Computed values

When zirconium(III) nitride in #225 (under equibiaxial tensile strain in the (110) plane, relaxed along the normal) is calculated with DFT (PBEsol) (remark: not checked against measurements; in r2SCAN an instability sets in before the peak), the ideal biaxial tensile strength σid (first peak in true stress) is 52.1 GPa and the biaxial ε_eng at σ_peak is 24 %.